MS1 run on Co4Sb3AsS4 (space group P1) finished: mixing energy relative to CoAsS and CoSbS in the Pca21 structure = 17.55 meV per atom